Compound & Symmetry & Theory & Remark & E_mix (ref. BaSr2NiO4 and BaSr2NiS4, both C2/c) [meV atom⁻¹] \\
\hline
triclinic Ba1 Ni1 O2 S2 Sr2 & P1, no. 1 & PBEsol & doubtful: the cell and its end members may not have kept one structure & 74.36 \\